{"compound": "PdIn", "space_group": "Pm-3m", "system": "Fe substituting for Pd, 1 in 16", "method": "r2SCAN+rVV10", "density of states within about 0.4 eV of the Fermi level [states/eV per atom]": 0.327, "spin polarisation near the Fermi level [%]": -4.30, "largest spin moment on one atom [μB]": 2.583}
{"compound": "Al3MnY3SiGe", "space_group": "No. 174", "method": "r²SCAN", "magnetic moment [μB/atom]": 0.27}
{"compound": "PtRu (11-20)", "space_group": "No. 166", "system": "4.1-Å-thick slab", "method": "r²SCAN", "work function [eV]": 5.03}
{"compound": "perovskite YTiO3", "space_group": "Pnma", "system": "Sc substituting for Y, 1 in 8", "method": "r2SCAN+rVV10", "substitution energy [eV]": 0.67}
{"compound": "Pd", "space_group": "No. 225", "system": "W_Pd, 1 of 27 replaced", "method": "r2SCAN+SOC", "density of states within about 0.4 eV of the Fermi level [states/eV per atom]": 1.346}
{"compound": "Zn2NI (100)", "space_group": "No. 62", "system": "9.5-Å-thick slab", "method": "r²SCAN", "ionization potential [eV]": 5.93}
{"compound": "Ca2WO5", "space_group": "C2", "method": "r²SCAN", "calculated band gap [eV]": 3.82}
{"compound": "Pd8Si2P", "space_group": "C2/m", "system": "(110) surface, 11.6 Å film", "method": "GGA-PBEsol", "work function [eV]": 4.64}